* AuPt7RhOs (Pm): r2SCAN volume 15 Å³ per atom
* Hf2ON2 (Iba2): r2SCAN volume 13 Å³ per atom
* CuBaGe (P63/mmc): r²SCAN+rVV10 volume 26 Å³ per atom
* PtGa (Pm-3m): r2SCAN volume 15 Å³ per atom
* Al3TlP2S2 (P3m1): rev-vdW-DF2 volume 23 Å³ per atom
* RhIr2Te4Se2 (C2/m): PBEsol volume 22 Å³ per atom
* BaRh (Pm-3m): PBE volume 27 Å³ per atom
* SiN2H2 (Pca21): r²SCAN+rVV10 volume 9 Å³ per atom